Computed values

ωB97M-V//ωB97X-D3(BJ) gives gaseous InMe3(OMe2) (name: (dimethyl ether)trimethylindium) (remark: the ion is at best metastable) an In-centred 5p character of the orbital holding the additional electron in the fragmented anion of 56 %, an In-centred 5s character of the orbital holding the additional electron in the fragmented anion of 18 %, a C-centred 2p character of the orbital holding the additional electron in the fragmented anion of 9 %, a H-centred 1s character of the orbital holding the additional electron in the fragmented anion of 7 %, a contribution from outside the free atoms' occupied shells to the added electron's orbital in the fragmented anion of 7 % and an excess-electron orbital RMS radius, dissociated anion of 2.4 Å.
ωB97M-V//ωB97X-D3(BJ) predicts that gaseous InMe3(NHMe2) (name: (dimethylamine)trimethylindium) (remark: the ion is at best metastable) has an In-centred 5p character of the orbital holding the additional electron in the fragmented anion of 57 %, an In-centred 5s character of the orbital holding the additional electron in the fragmented anion of 18 %, a C-centred 2p character of the orbital holding the additional electron in the fragmented anion of 9 %, a H-centred 1s character of the orbital holding the additional electron in the fragmented anion of 7 %, a contribution from outside the free atoms' occupied shells to the added electron's orbital in the fragmented anion of 6 % and an excess-electron orbital RMS radius, dissociated anion of 2.3 Å.